Calculations on Al₃B₈Mg in Pmmm with PBEsol yield a lattice constant a of 3.266 Å, a lattice parameter b of 5.239 Å, a lattice constant c of 6.026 Å, a mass density of 3.088 g/cm^3, a mean nearest-neighbour (NN) spacing of 1.945 Å and a shortest bond length from B to its first coordination sphere of 1.726 Å.
With PBE, we obtain for Al₅Mg₂ in I4/mmm a calculated band-gap energy of 0.0 eV.
With LDA, we obtain for O₃SrTi in Amm2 ([001] axis strained by +3%, remaining dimensions unchanged) (remark: doubtful) a strain energy Es of 9.630 meV per atom and a uniaxial stress (+ tensile, − compressive) of 8.384 GPa.
With RPBE, we obtain for Si2As3PO14 in P1 (+2% biaxial strain in the (001) plane) a hole conductivity effective mass (directional harmonic mean) of 2.407 m₀.
With WC, we obtain for BCo₆HfZr in P4mm a net spin moment of 0.3 μB per atom.
Calculations on cubic perovskite CsF₃Hg in Pm3̄m with PBE yield a calculated Eg^dir of 2.455 eV.
With PBE, we obtain for CoRuSi₄ in R3̄m (external pressure of 4 GPa) an atomic volume of 14 A^3/atom.
Calculations on rhombohedral K₂O₃Sn₂ in R3̄m with PBE yield an electron effective mass m* of 0.31 m₀.
Calculations on AlIn₂P₃ in Imm2 with PBE0@PBE yield a calculated Eg^dir of 2.702 eV.
With PBEsol, we obtain for Al₂LaO₆Y in I4̄2m (+0.8% axial strain in the [100] direction) an atomic volume of 10 A^3/atom.
Calculations on HfTi3Si4 in P21/m (P21/m order with 40% unlike pairs) with r2SCAN yield a ΔHf of -0.8 eV atom⁻¹.
Calculations on ordered In₀.₅Ga₀.₅Sb in P3m1 with PET-MAD-S 1.6+D3(BJ) (machine-learned potential) yield a C44 of 20.24 GPa, a Poisson's ratio from the Hill-averaged bulk and shear moduli of 0.273, a hardness (Vickers, empirical estimate) of 3.724 GPa, an isotropic aggregate VP of 3.740 km s⁻¹, a polycrystalline transverse sound velocity of 2.089 km s⁻¹ and a θD^el of 219.4 K.
With LDA, we obtain for As₂B₃InN₂ in P3m1 (remark: doubtful: it includes the strain energy of another functional's geometry) a ΔHf of 0.6 eV atom⁻¹.
With PBEsol, we obtain for AlTh in Cmcm (remark: without LO-TO splitting) a highest-frequency Γ mode without LO–TO splitting of 350 cm⁻¹.
Calculations on an atomically thin sheet of HfPtS₂Se₂ (in-plane strain: +0.8%, biaxial) with PBEsol (remark: doubtful) yield a conduction band minimum below the vacuum level of 5.2 eV.
Calculations on Au₂Cl₃Cs₂I₃ in Fmm2 (-2.4% axial strain in the [001] direction) with PBE0@PBE yield a calculated Eg^dir of 1.942 eV.